Q: What does LC-ωPBE-D3(BJ)/SMD//B3LYP-D4 give for the reaction in which HF2⁻, accompanied by NH4⁺, splits the Si–N bond of the silicon nitride model fragment Si(NHSiH3)(NH2)2-NHSiH3 in an aqueous medium (3 further explicit waters, etchant at 1 mol/L, its parts already together, an alternative to the lowest path found, associative path) (remark: this method missed its lab check; ωB97M-V's Si-N barriers are far below those from measured etch rates)?
A: The Gibbs energy of activation at 25 °C taken as the largest increase from the reactants or any preceding minimum is 53.4 kJ mol⁻¹.